At the r²SCAN+rVV10 with HSE06 band edges level, the CaZn2As2 (0001)/rhombohedral InSe (0001) interface shows a valence offset (film less substrate) of 1.42 eV and a conduction offset (film less substrate) of 1.51 eV.

At the r²SCAN+rVV10 level, Pd (100) grown on ScAs (100) shows a work of separation of 3.32 J/m², a shortest distance across of 2.65 Å and a contact potential of 0.855 eV.